Calculated properties

r2SCAN meta-GGA run on K2NiF4-type Ba₂ZrO₄ finished: density = 6.02 g/cc, energy relative to competing phases = -9 meV per atom, cohesive energy of the solid = 6.38 eV/atom
r2SCAN meta-GGA run on Th [Fm-3m] finished: ΔEf = 0.00 eV/atom